Relaxed structures from a DFT study of interstitial H near the interface of SiO2 on 4H-SiC(11-20)

They can include metastable forms and reference structures, such as a clean host or a free molecule. Learned potentials proposed many of the starting structures, and made any amorphous part.

A periodic cell (C160H9O114Si212, charge -1), relaxed in HSE06:
495
Lattice="10.6618 10.0772 0 -10.6618 10.0772 0 0.455 0.5969 26.1351" pbc="T T T"
C -2.552 12.183 0.543
C -4.249 9.513 0.625
C 6.42 9.521 0.637
Si -7.853 10.226 0.64
Si 2.796 10.229 0.642
C 2.827 12.149 0.6
C -7.828 12.151 0.599
C 8.109 12.189 0.553
Si 4.581 5.191 0.737
C -6.112 7.068 0.671
C 4.549 7.079 0.678
Si -4.32 7.613 0.675
Si 6.343 7.623 0.695
Si -2.546 10.281 0.732
Si 8.12 10.287 0.749
Si 4.573 15.257 0.735
Si 1.031 2.633 0.786
C 0.938 4.529 0.799
C -4.324 4.59 0.839
Si -0.737 5.348 0.808
C -0.615 7.216 0.759
C -9.572 9.516 0.785
C 1.073 9.511 0.765
Si 1.026 12.711 0.776
Si -4.324 12.807 0.777
Si 6.335 12.797 0.787
C 0.938 14.607 0.792
C -4.314 14.677 0.821
Si -0.736 15.432 0.799
C -0.605 17.301 0.778
Si 1.168 7.669 0.918
Si 1.178 17.748 0.923
Si -1.64 12.804 2.146
Si 0.131 0.172 2.247
Si -1.638 2.726 2.155
C -3.391 7.104 2.234
C 7.274 7.108 2.247
Si -1.617 7.768 2.248
C -6.981 9.613 2.21
C 3.672 9.615 2.21
C -1.649 9.654 2.245
Si -5.209 10.223 2.172
Si 0.123 10.247 2.234
Si 5.448 10.224 2.173
Si -6.958 12.743 2.194
Si 3.698 12.741 2.195
C 0.123 2.055 2.277
C -1.633 4.617 2.287
C 3.69 4.55 2.254
Si -3.41 5.221 2.324
Si 1.917 5.16 2.303
Si -6.938 7.708 2.262
Si 3.719 7.711 2.264
C 9.02 9.658 2.256
C -5.195 12.113 2.266
C 0.12 12.131 2.269
C 5.461 12.112 2.272
C 3.686 14.624 2.254
C -1.632 14.696 2.279
Si 1.914 15.235 2.3
Si -3.409 15.301 2.315
Si -1.613 17.848 2.258
C 1.984 7.031 2.394
C 1.992 17.104 2.396
C -4.304 9.614 3.734
C 6.357 9.616 3.734
C -7.866 12.135 3.747
C 2.792 12.135 3.747
C -2.528 12.164 3.727
C 8.133 12.164 3.733
Si 1.015 2.679 3.805
C -4.312 4.57 3.824
C 1.019 4.56 3.83
Si -0.748 5.212 3.819
Si 4.581 5.198 3.79
C -6.045 7.097 3.785
C -0.745 7.113 3.794
C 4.614 7.098 3.786
Si -4.28 7.73 3.774
Si 1.036 7.719 3.837
Si 6.381 7.731 3.778
C -9.63 9.608 3.78
C 1.026 9.608 3.772
Si -7.858 10.243 3.757
Si 2.799 10.243 3.757
Si -2.535 10.271 3.769
Si 8.127 10.272 3.774
Si -4.31 12.758 3.788
Si 1.012 12.755 3.799
Si 6.351 12.758 3.791
C -4.311 14.648 3.819
C 1.017 14.636 3.827
Si -0.75 15.289 3.814
Si 4.58 15.274 3.79
C -0.742 17.19 3.8
Si 1.039 17.795 3.839
Si 0.134 0.167 5.318
C 0.128 2.058 5.333
Si -1.645 2.693 5.299
C -1.642 4.58 5.339
C 3.688 4.572 5.323
Si -3.417 5.208 5.342
Si 1.915 5.203 5.346
C -3.406 7.104 5.316
C 7.256 7.103 5.317
Si -6.96 7.723 5.314
Si -1.637 7.734 5.324
Si 3.7 7.723 5.314
C -6.971 9.612 5.298
C -1.649 9.624 5.306
C 3.687 9.612 5.296
C 9.015 9.624 5.309
Si -5.198 10.244 5.289
Si 0.131 10.245 5.312
Si 5.462 10.244 5.287
C -5.199 12.136 5.318
C 0.126 12.135 5.328
C 5.461 12.137 5.319
Si -6.977 12.76 5.296
Si -1.646 12.77 5.295
Si 3.683 12.76 5.295
C 3.688 14.65 5.322
C -1.643 14.656 5.335
Si -3.418 15.284 5.339
Si 1.915 15.279 5.344
Si -1.636 17.81 5.325
C 1.923 7.098 5.358
C 1.927 17.174 5.358
C -6.074 7.101 6.844
C 4.586 7.1 6.843
Si -4.301 7.728 6.846
Si 6.36 7.728 6.843
C -4.311 9.616 6.833
C 6.35 9.616 6.828
Si -7.864 10.245 6.839
Si 2.795 10.245 6.836
Si -2.536 10.251 6.843
Si 8.126 10.25 6.843
C -7.868 12.139 6.834
C -2.538 12.144 6.837
C 2.792 12.139 6.831
C 8.124 12.144 6.839
Si 1.017 2.686 6.867
C -4.308 4.576 6.868
C 1.023 4.575 6.875
Si -0.75 5.21 6.866
Si 4.579 5.206 6.856
C -0.746 7.107 6.857
Si 1.029 7.728 6.874
C -9.641 9.616 6.855
C 1.019 9.616 6.851
Si -4.315 12.764 6.855
Si 1.015 12.764 6.863
Si 6.348 12.765 6.855
C -4.309 14.652 6.865
C 1.022 14.651 6.873
Si -0.751 15.287 6.863
Si 4.58 15.283 6.856
C -0.744 17.183 6.856
Si 1.031 17.804 6.874
C 0.124 2.066 8.406
Si -1.65 2.691 8.385
C -1.641 4.58 8.392
C 3.688 4.574 8.388
Si -3.415 5.211 8.396
Si 1.915 5.208 8.406
C -3.41 7.105 8.38
C 1.919 7.104 8.401
C 7.252 7.104 8.371
Si -6.966 7.726 8.376
Si -1.637 7.731 8.389
Si 3.694 7.726 8.374
C -6.978 9.614 8.376
C -1.65 9.62 8.379
C 3.682 9.614 8.37
C 9.013 9.62 8.378
Si -5.204 10.247 8.376
Si 5.457 10.248 8.368
Si 10.789 10.25 8.392
Si 0.125 10.25 8.388
C -5.206 12.14 8.39
C 0.122 12.143 8.401
C 5.455 12.142 8.386
Si -6.983 12.763 8.374
Si -1.652 12.768 8.382
Si 3.678 12.764 8.37
C -1.642 14.656 8.389
C 3.689 14.653 8.388
Si -3.417 15.286 8.393
Si 1.915 15.285 8.403
C 1.922 17.181 8.4
Si -1.637 17.807 8.385
C -4.303 4.579 9.928
C 1.027 4.578 9.941
Si -0.746 5.211 9.922
Si 4.583 5.206 9.922
C -6.069 7.1 9.896
C -0.74 7.106 9.919
C 4.59 7.099 9.892
Si -4.296 7.73 9.912
Si 1.03 7.731 9.932
Si 6.364 7.729 9.899
C -9.651 9.623 9.929
C -4.319 9.619 9.914
C 1.008 9.623 9.924
C 6.343 9.62 9.899
Si -7.874 10.244 9.916
Si -2.544 10.249 9.914
Si 2.785 10.245 9.908
Si 8.119 10.25 9.912
C -7.878 12.136 9.9
C -2.548 12.143 9.917
C 2.781 12.137 9.892
C 8.116 12.145 9.919
Si -4.323 12.766 9.934
Si 1.008 12.768 9.944
Si 6.341 12.768 9.928
C -4.305 14.653 9.925
C 1.027 14.656 9.937
Si -0.747 15.288 9.918
Si 4.584 15.284 9.922
C -0.738 17.183 9.912
Si 1.032 17.809 9.93
Si 1.01 2.691 9.951
C -3.382 7.108 11.437
C 7.279 7.107 11.412
Si -6.959 7.716 11.423
Si 3.701 7.716 11.421
C -1.661 9.624 11.446
C 3.672 9.607 11.438
C 9.003 9.626 11.442
Si 5.437 10.256 11.43
Si -6.998 12.76 11.431
Si 3.662 12.761 11.421
C -1.632 14.658 11.444
Si -1.614 17.815 11.447
C 0.107 2.083 11.509
Si -1.663 2.693 11.459
C -1.63 4.582 11.45
C 3.693 4.565 11.453
Si -3.406 5.212 11.458
Si 1.928 5.212 11.475
C 1.927 7.106 11.456
Si -1.612 7.737 11.457
C -6.987 9.606 11.451
Si -5.224 10.255 11.45
Si 0.113 10.26 11.465
Si 10.777 10.26 11.47
C -5.222 12.146 11.474
C 5.438 12.148 11.46
C 0.103 12.159 11.499
Si -1.666 12.772 11.455
C 3.693 14.643 11.451
Si -3.408 15.289 11.453
Si 1.927 15.29 11.471
C 1.931 17.184 11.453
C -6.014 7.039 12.889
C 4.647 7.043 12.882
Si -4.281 7.742 12.947
Si 6.383 7.745 12.919
C 6.297 9.637 12.947
C -7.932 12.115 12.906
C 2.723 12.117 12.89
C -4.286 4.576 13.004
C 1.079 4.625 13.044
Si -0.713 5.233 12.965
Si 4.597 5.167 12.995
C -0.708 7.115 12.998
Si 1.076 7.746 13.011
C -4.362 9.633 12.98
C 0.99 9.621 12.993
Si -7.903 10.235 12.986
Si -2.583 10.23 12.979
Si 2.753 10.237 12.97
Si 8.076 10.229 12.975
C -2.583 12.127 12.984
C 8.078 12.129 12.985
Si -4.336 12.771 13.03
Si 1.008 12.805 13.047
Si 6.325 12.771 13.014
C -4.287 14.652 13.001
C 1.077 14.702 13.036
Si 4.595 15.24 12.995
Si -0.716 15.315 12.958
C -0.707 17.196 12.98
Si 1.069 17.824 13.003
C 0.994 19.701 13.001
Si 1.012 2.726 13.063
Si -1.691 2.731 14.438
C 7.261 7.176 14.438
Si -6.812 7.686 14.385
Si 3.872 7.697 14.39
Si -7.094 12.68 14.427
Si 3.559 12.682 14.408
Si -1.689 12.817 14.428
C -1.63 4.611 14.468
Si -3.38 5.303 14.484
C -3.405 7.163 14.493
C 2.083 7.213 14.531
Si -1.644 7.701 14.521
C -6.955 9.527 14.482
C 3.695 9.538 14.456
C -1.679 9.558 14.457
C 8.982 9.562 14.451
Si 0.031 10.219 14.496
Si 5.422 10.244 14.521
Si 10.69 10.217 14.506
C 5.341 12.134 14.518
C -1.631 14.694 14.46
Si -3.381 15.402 14.476
C 2.07 17.287 14.521
Si -1.648 17.782 14.506
C 0.055 2.039 14.592
C 3.724 4.504 14.575
Si 1.994 5.335 14.591
Si -5.224 10.225 14.57
C -5.308 12.123 14.557
C 0.056 12.118 14.573
C 3.719 14.581 14.573
Si 1.988 15.408 14.584
H -2.17 9.938 15.36
H 8.485 9.922 15.359
H -7.792 12.167 15.622
H 2.874 12.166 15.608
O -5.914 7.264 15.715
O 4.792 7.312 15.704
O -4.237 5.008 15.84
O 0.957 5.061 15.812
O -0.971 6.917 15.842
O -7.607 9.472 15.79
O -4.471 9.464 15.82
O 0.557 9.464 15.842
O 3.05 9.497 15.769
O 6.193 9.536 15.756
O 5.476 12.764 15.821
O -4.228 15.081 15.827
O 0.96 15.13 15.807
O -0.933 17.002 15.8
Si -0.649 5.309 15.905
Si 6.34 7.894 15.932
O -5.202 12.771 15.854
Si -0.647 15.398 15.894
O 0.561 19.541 15.85
O 0.325 2.433 15.981
Si -4.383 7.819 15.962
Si 1.789 8.417 15.961
O -2.2 12.42 15.95
O 8.448 12.423 15.957
O 0.34 12.512 15.956
Si 4.988 14.346 15.968
Si -5.669 14.368 15.973
Si 1.777 18.48 15.962
Si -0.986 2.799 16.944
Si -0.964 12.89 16.919
O -1.059 4.421 17.207
O 7.165 7.626 17.228
O -1.051 14.504 17.193
O 1.668 17.681 17.348
O 4.358 4.614 17.404
O -3.768 7.479 17.425
O 1.655 7.642 17.362
O 4.371 14.635 17.415
O -0.992 2.063 18.342
O -0.941 12.146 18.315
Si -3.558 8.091 18.922
H -3.199 16.283 18.93
Si 7.265 7.66 18.974
Si 1.632 7.843 18.969
O 5.762 8.449 19.001
O 8.693 8.553 18.99
O -2.14 8.866 18.988
Si 4.576 14.299 18.974
Si -6.179 14.356 18.97
Si 1.733 17.792 18.96
O -7.364 8.013 19.232
O -4.849 9.028 19.171
O -6.728 12.875 19.215
O 3.131 8.211 19.339
O 0.494 8.943 19.3
O 3.892 12.901 19.303
O 6.144 14.253 19.323
O -4.65 14.41 19.428
O 0.65 18.875 19.441
O 4.19 10.451 19.647
O -6.95 10.419 19.692
O 3.615 5.314 19.826
Si 4.501 8.885 19.85
O 1.47 16.414 19.789
O 1.313 6.521 19.863
Si -6.288 8.994 19.895
Si 9.298 12.062 19.912
Si -1.31 12.244 19.883
O 3.881 15.421 19.878
Si -0.924 9.238 20.001
Si -0.855 19.098 20.037
O -3.512 7.033 20.134
O -2.813 12.732 20.108
Si -7.355 11.835 20.248
O 7.76 12.435 20.184
O 1.715 1.966 20.294
Si 3.435 11.702 20.258
O 1.812 11.786 20.315
O 9.633 10.589 20.39
O -1.101 10.765 20.448
Si 6.895 13.702 20.646
O 7.233 7.621 20.737
O -0.324 13.226 20.686
Si -3.759 13.903 20.669
O -0.531 3.064 20.777
Si 2.384 5.712 20.786
Si 2.553 15.684 20.755
Si 0.966 2.948 21.329
O -2.925 4.832 21.296
Si 1.134 12.904 21.282
O 1.947 14.3 21.305
O -2.931 15.119 21.291
O 1.644 4.41 21.378
O -0.973 8.453 21.403
O -6.094 8.598 21.446
O 4.592 8.559 21.434
O -0.862 18.405 21.5
Si -3.491 6.311 21.581
O 3.78 11.816 21.833
O -6.874 11.983 21.777
O -4.703 13.347 21.838
O 5.837 13.302 21.778
Si -3.476 16.551 21.812
O 3.012 6.543 22.029
O 3.034 16.594 22.017
O -4.988 6.333 22.203
O 5.658 6.302 22.376
Si -6.264 7.309 22.404
Si 4.394 7.314 22.426
O -2.535 6.971 22.708
Si -5.602 12.338 22.682
Si 5.047 12.258 22.7
O 1.039 2.301 22.822
Si -1.694 8.342 22.832
O 1.061 12.338 22.808
Si -1.633 18.371 22.902
O -4.767 11.013 23.02
O 5.958 10.99 23.031
O -2.472 16.988 23.031
O -2.712 9.539 23.181
O 8.041 9.537 23.208
O -6.293 7.843 23.928
O 4.331 7.894 23.93
O -0.546 8.272 23.982
Si -3.481 10.729 23.953
Si 7.243 10.708 23.963
O -2.569 12.071 23.971
O 8.121 12.078 23.977
O -0.459 18.362 24.03
O -0.605 3.77 24.084
O -6.107 13.002 24.055
O 4.555 12.962 24.06
O -0.608 13.808 24.057
Si 0.874 3.134 24.189
Si 0.877 13.185 24.166
O 2.233 4.024 24.374
O 2.236 14.082 24.358
O -3.054 4.54 24.471
O -3.053 14.604 24.475
Si -1.997 3.288 24.782
Si -2 13.356 24.772
Si 3.651 3.67 25.142
Si 3.651 13.727 25.134
Si -6.712 8.332 25.395
Si 3.946 8.347 25.405
Si -0.362 8.966 25.422
O -4.189 10.467 25.415
O 6.501 10.468 25.42
Si -2.887 5.776 25.534
O -3.213 7.395 25.487
O 7.461 7.418 25.525
O -6.795 9.969 25.504
O 3.869 9.983 25.513
Si -2.872 15.875 25.5
Si -0.34 19.063 25.453
O 4.319 5.096 25.563
O 0.963 9.943 25.558
O -1.515 10.095 25.554
O 9.164 10.111 25.576
O 0.777 12.521 25.647
O 4.326 15.153 25.555
O 0.981 20.039 25.584
O 0.773 2.451 25.658
O -1.28 5.64 25.711
O 2.464 7.737 25.745
O -1.266 15.721 25.692
O 2.465 17.813 25.74
H -4.645 12.959 25.755
H 6.023 12.955 25.756
H 1.916 5.525 26.063
H 1.918 15.6 26.056
